DFT results

NiAs-type PtSn in P63/mmc; r²SCAN (remark: without LO-TO splitting); highest zone-center phonon 187 cm⁻¹
WS3 (tungsten trisulphide) in #130, at p = 1.5 GPa; GFN1-xTB (tight binding) (remark: doubtful: it relaxed to a cell whose proportions differ from the given one's by over 8%); theoretical band gap 0.18 eV
CdZn5O6 in #8, (100) in-plane biaxial strain of +2.4%; LDA; volume 12.4 Å³ per atom
Ni7Zn3Ga4 in R3; GGA-PBE; largest spin moment on one atom 0.000 μB
ordered ZnZr0.5Ti0.5O3 in #146; LDA; theoretical smallest direct gap 2.740 eV
Janus SnSSe in #156, (0001) in-plane biaxial strain of -1.2%; SevenNet-0+D3(BJ) (machine-learned potential); volume 23.0 Å³ per atom
TiCoBi in #216, fixed ZrCoBi cell; r²SCAN (remark: doubtful); hole mass (harmonic mean over directions) 0.414 m_e; largest spin moment on one atom 0.692 μB
Sr2SnTiO6 in #225, -1.2% strain applied along the [110] axis; rigid-ion Morse (force field); energy relative to the unstrained cell 1.415 meV/atom; uniaxial stress, positive in tension -2.988 GPa